According to DFT-r2SCAN, NiSrSi3 (space group #107) has a formation energy from the elements of -0.45 eV atom⁻¹.